{"formula": "antifluorite rubidium(I) oxide", "sg": "Fm3̄m, cubic", "xc": "HSE06 hybrid DFT", "total magnetic moment per atom [μB/atom]": 0.00}
{"formula": "CdCrF₅", "sg": "Immm, orthorhombic", "xc": "r2SCAN+U", "total magnetic moment per atom [μB/atom]": 0.00}
{"formula": "ZrTaOsIr", "sg": "Cmcm, orthorhombic", "xc": "GGA-PBE", "total magnetic moment per atom [μB/atom]": 0.00}
{"formula": "Li5Pd6Pb6", "sg": "R-3", "xc": "r2SCAN meta-GGA", "total magnetic moment per atom [μB/atom]": 0.00}
{"formula": "Ag₂Cu₂O₅", "sg": "P4₂/m, tetragonal", "xc": "r2SCAN meta-GGA", "total magnetic moment per atom [μB/atom]": 0.00}
{"formula": "La₄SbSe₂S", "sg": "I4/mmm, tetragonal", "xc": "GGA-PBE", "total magnetic moment per atom [μB/atom]": 0.00}
{"formula": "K₂NaTlSb₂", "sg": "Ibam, orthorhombic", "xc": "GGA-PBE", "total magnetic moment per atom [μB/atom]": 0.00}
{"formula": "SrAu₃Ga₂", "sg": "P6/mmm, hexagonal", "xc": "r2SCAN meta-GGA", "total magnetic moment per atom [μB/atom]": 0.00}